Calculated properties

transition-state theory with Eckart tunneling on ωB97M-V//ωB97X-D3(BJ) gives the gas-phase reaction of WBr₅ with CH₃CH(CH₃)OH to form W(CH₃CH(CH₃)O)Br₄ by proton transfer and HBr elimination (remark: this method missed its lab check on rates; overstated, as the saddle lies below the reactants; strong spin-orbit coupling is left out) a high-pressure-limit log₁₀(reaction efficiency per collision) at 100 °C of -4.4, a high-pressure-limit log₁₀(reaction efficiency per collision) at 200 °C of -4.9, a high-pressure-limit log₁₀(reaction efficiency per collision) at 300 °C of -5.2 and a high-pressure-limit log₁₀(reaction efficiency per collision) at 400 °C of -5.4.

transition-state theory with Eckart tunneling on ωB97M-V//ωB97X-D3(BJ) gives the gas-phase ligand exchange SiHCl3 + SnCl4 → SiCl4 + SnHCl3 (remark: not checked against measurements) a high-pressure-limit log₁₀(reaction efficiency per collision) at 100 °C of -26.4, a high-pressure-limit log₁₀(reaction efficiency per collision) at 200 °C of -22.0, a high-pressure-limit log₁₀(reaction efficiency per collision) at 300 °C of -19.1 and a high-pressure-limit log₁₀(reaction efficiency per collision) at 400 °C of -17.1.

transition-state theory with Eckart tunneling on ωB97M-V//ωB97X-D3(BJ) predicts that the gas-phase oxidative addition Rh(acac)(cod) + SiH2Cl2 → Rh(SiH2Cl)(acac)(cod)Cl (acac: acetylacetonate, cod: 1,5-cyclooctadiene) (remark: this method missed its lab check on rates; a lower saddle may exist; may be far slower at low pressure) has a high-pressure-limit log₁₀(reaction efficiency per collision) at 100 °C of -15.2, a high-pressure-limit log₁₀(reaction efficiency per collision) at 200 °C of -13.3, a high-pressure-limit log₁₀(reaction efficiency per collision) at 300 °C of -12.1 and a high-pressure-limit log₁₀(reaction efficiency per collision) at 400 °C of -11.2.

transition-state theory with Eckart tunneling on ωB97M-V//ωB97X-D3(BJ) predicts that the gas-phase reaction MoO₂Br₂ + CH₃C(O)OH → MoO₂(CH₃C(O)O)Br + HBr (remark: this method missed its lab check on rates) has a high-pressure-limit log₁₀(reaction efficiency per collision) at 100 °C of -9.9, a high-pressure-limit log₁₀(reaction efficiency per collision) at 200 °C of -9.0, a high-pressure-limit log₁₀(reaction efficiency per collision) at 300 °C of -8.5 and a high-pressure-limit log₁₀(reaction efficiency per collision) at 400 °C of -8.0.

transition-state theory with Eckart tunneling on ωB97M-V//ωB97X-D3(BJ) gives the gas-phase protolysis Hf(N(CH3)2)3Cp + N2H4 → Hf(N(CH3)2)2(NH2NH)Cp + HN(CH3)2 (remark: this method missed its lab check on rates) a high-pressure-limit log₁₀(reaction efficiency per collision) at 100 °C of -9.3, a high-pressure-limit log₁₀(reaction efficiency per collision) at 200 °C of -8.8, a high-pressure-limit log₁₀(reaction efficiency per collision) at 300 °C of -8.4 and a high-pressure-limit log₁₀(reaction efficiency per collision) at 400 °C of -8.2.